compound  space group  system  functional  magnetization M [μB/atom]
rhombohedral RbCrF₆  R-3  -  LDA+U  0.1
trigonal CrTiSi₃C₅  P3m1  under biaxial strain of -1% in the (0001) plane  r²SCAN+rVV10  0.2